Calculated properties

- Zn₂GeS₄ (I-4, No. 82): HSE06 valence-band Nv*K* at the HSE06 level 1.8, HSE06 hole effective mass along the lightest direction 0.82 m₀, HSE06 hole effective mass along the heaviest direction 1.07 m₀, minimum same-k energy spacing between the topmost valence band and the next near the valence band maximum in HSE06 0.04 eV, assured hole Fermi surface complexity factor (HSE06) 1.8, assured HSE06 hole DOS effective mass 1.33 m₀